Computed values

According to r²SCAN, Cu on Zn's site at the Se core of the 30° Shockley partial in ZnSe (F-43m) (Burgers vector 1/6⟨112⟩, line along ⟨110⟩, glide plane (111), lowest core structure found, one defect per 16.0 Å of line) (remark: this method missed its lab check in Si; the core shifts or is rebuilt, so it depends on the defects' spacing) has a binding energy to the dislocation in charge state 0 (positive = attractive) of 0.36 eV.